| Compound | System | Functional | Remark | Binding energy (positive if bound) relative to 4 separate atoms of interstitial H 8.5 Å into the Si (Fermi level at the VBM of Si) [eV] |
|---|---|---|---|---|
| 4H-decorated Si vacancy near the Si<sub>3</sub>N<sub>4</sub>/Si(001) interface | 3.8 Å into the Si from interface 1 | r2SCAN | one site in one model; the defect moves or rebonds away from this site; includes a wider rearrangement of the stack; the carrier is trapped on other atoms nearby; not checked against measurements | 6.64 |